DFT results

Ga2SeS, nanosheet by HSEsol → computed smallest valence-to-conduction band gap at the same k-point 3.229 eV
RuRhCoNi in Pc, superlattice, 2/2 stacking by GGA-PBEsol → volume 12 A^3/atom